First-principles data

Calculations on Fe5CoAl2 intermetallic (Pbam, no. 55) (at the lattice parameters of Fe5CoGa2) with r2SCAN meta-GGA (remark: doubtful: two programs disagree under PBEsol) yield a D(E) averaged from about 0.4 eV below to about 0.4 eV above E_F of 0.523 states/eV per atom.